low-density a-InGaZnO4 model with ρ = 5.24 g·cm⁻³, O atom (bonded to 2 In and 2 Zn; 3.64 Å from the defect) at interstitial H (charge -1; as a hydroxyl; nearest metals Ga at 2.6 Å, In at 2.7 Å, In at 2.7 Å, In at 2.9 Å and Zn at 3.0 Å); r²SCAN (remark: such values missed their lab check; a learned potential made the glass; metals trap two of the electrons, and in HSE06 such forms are almost never as stable as charge +1; includes a lasting rearrangement of the glass); C_Q(¹⁷O): 6.27 MHz; EFG asymmetry parameter η: 0.44